Calculated properties

the study of doping limits (r2SCAN, against HSE06's band edges) run on Al11O15N [P1] finished: n-type dopability limit below the conduction-band minimum (CBM) = 1.55 eV, p-type Fermi-level pinning energy above the valence-band maximum = 3.23 eV
the study of adsorption in HSE06+D4 (starting from r2SCAN's structures) run on KCd4As3 [R-3m], (10-14) surface (remark: at this coverage) finished: H* adsorption energy ΔE_ads (hybrid DFT, HSE06+D4) = 0.51 eV, difference in adsorption energies (H minus CO) at the HSE06-D4 level = 0.71 eV
the study of doping limits (r2SCAN, against HSE06's band edges) run on γ-copper monobromide [F-43m, #216] finished: n-type dopability limit below the conduction-band minimum (CBM) = 1.86 eV
DFT-r2SCAN run on MoO6Sb2 [P-1, #2] finished: density ρ = 5.60 g/cm³, formation energy with respect to competing phases = -9 meV atom⁻¹, cohesion energy = 4.81 eV atom⁻¹
DFT-r2SCAN run on LaNaTe2 [P21/m, #11] finished: V/N = 32.4 Å3/atom
r2SCAN+rVV10 run on BiDySe3 [Pnma, #62] finished: E_form = -1.30 eV atom⁻¹
r2SCAN+rVV10 run on Ni8Zn [I4/mmm, #139] finished: V/N = 10.6 Å3/atom
r2SCAN+rVV10 run on AsCuGa2Se2 [I-4m2, #119] finished: V/N = 21.9 Å3/atom
r2SCAN, from the Fermi surface run on AlDyMn [Imma, #74] finished: mean plasma energy ħω_p = 3.69 eV
the study of a defect (r2SCAN+rVV10, against HSE06's band edges) run on hexagonal GST147 [P-3m1, #164], Al interstitial defect finished: E_form (mid-gap Fermi level, growth conditions favoring the defect) = 1.81 eV, interstitial formation energy at mid-gap (elemental reference) = 0.71 eV
r2SCAN+rVV10 run on NaLiS [P4/nmm] finished: net magnetization = 0.00 μB/atom
DFT-r2SCAN run on Cu4MgY [F-43m, #216] finished: mean formation energy of a set of vacancies = 1.29 eV
DFT-r2SCAN run on Ag5Al7Ba [Imm2, #44] finished: K0 = 79 GPa
r2SCAN+U+rVV10 run on Cu2ZnO4 [I41/amd], (105) surface (remark: may be polar) finished: γ_surf = 1.12 J/m²
r2SCAN+rVV10 run on Sr2Au2Bi [Cmmm] finished: density ρ = 9.27 g/cm³, formation energy with respect to competing phases = 11 meV atom⁻¹, cohesion energy = 3.68 eV atom⁻¹, density of states at the Fermi energy = 0.27 per eV per atom
DFT-r2SCAN run on Sr2La2O5 [R-3m] finished: electronic dielectric constant = 3.98, lowest zone-centre optical mode frequency = 68 cm^-1, maximum zone-center phonon frequency with LO-TO splitting = 543 cm^-1